First-principles data

When an O atom (bonded to 4 In; 3.12 Å from the defect) at interstitial H (charge -1; as H on metal; nearest metals Zn at 1.7 Å, In at 1.9 Å, Zn at 3.0 Å, Ga at 3.3 Å and Ga at 3.5 Å) in a-InGaZnO4 at a low density of 5.53 g/cm³ is calculated with LAK on r2SCAN geometries (remark: such values missed their lab check; a learned potential made the glass; usually not the lowest form at this charge), the quadrupole coupling C_Q of ¹⁷O is 2.85 MHz.